a-InGaZnO4 cooled at a rate of 3 × 10¹² K/s, Zn atom (bonded to 4 O; to 5 O without the defect; 2.49 Å from the defect) at an O vacancy (charge 0; the missing O was bonded to 1 In, 1 Ga and 2 Zn; nearest metals Ga at 1.5 Å, Zn at 1.5 Å, In at 2.2 Å, Zn at 2.5 Å and Zn at 3.6 Å) by LAK on r2SCAN geometries (remark: such values missed their lab check; a learned potential made the glass) => ⁶⁷Zn quadrupolar coupling constant C_Q 19.2 MHz